r2SCAN run on magnesium cadmium zinc oxide (Mg2CdZn3O6) (space group P31m) finished: average volume per atom = 12.4 A^3/atom
PBE run on zirconium titanium nitride (ZrTi2N3) (space group I4/mmm), Hf atom occupying a Ti lattice site, substituted fraction x = 1/10 (remark: doubtful) finished: substitutional energy = 0.00 eV
optB88-vdW run on HfPtS4 (space group P2/m) (remark: doubtful: the cell's symmetry or starting geometry may have kept it from a lower structure) finished: average electron effective mass = 0.44 m₀
PBE run on Ti3CN2 (space group Immm), (001) facet, d_slab = 4.5 Å finished: density of electronic states g(E) within roughly 0.2 eV on either side of the Fermi level = 0.320 states/eV per atom
PBEsol run on rock salt SnSe (space group Fm-3m), (110) facet, d_slab = 18.9 Å finished: specific surface energy = 0.43 J/m²
LDA run on aluminum oxide (Al2O3) (space group R-3), (11-20) facet, d_slab = 9.7 Å finished: electron affinity χ = 4.17 eV [lab value: Al2O3 (amorphous): electron affinity = 3 eV]
r2SCAN run on FeCoNi intermetallic (space group I4mm), (100) facet, d_slab = 3.7 Å finished: net magnetization = 1.88 Bohr magnetons per atom
r²SCAN+D3(BJ) run on CdAl2SnO6 (space group P-3m1), neutral O vacancy (next to 1 Al), 30-atom cell finished: average displacement of first-nearest-neighbor atoms away from the defect site = 0.635 angstrom, largest atomic shift in the host crystal = 0.689 angstrom